DFT results

Crystal  Space group  Method  Permittivity at 633 nm (ε1)  Permittivity at 633 nm (ε2)
V2Cr2Al  R-3m  r²SCAN  21  26
SrCu3Ga2  P6/mmm  r²SCAN  -11  15
Ca2Sb (calcium antimonide)  P4/nmm  r²SCAN+rVV10  10  5.1
intermetallic Sr8Pd3Ag2  Cmmm  r²SCAN  -7.4  9.1
Ca4InGe  C2/c  r²SCAN  -5.8  14
MnNiP4 (manganese nickel phosphide)  P2/m  r²SCAN  13  25
intermetallic Pd3CuAu2  Cmmm  r²SCAN  -9.0  16
intermetallic Ta3W5  P4/mmm  r²SCAN  -0.57  24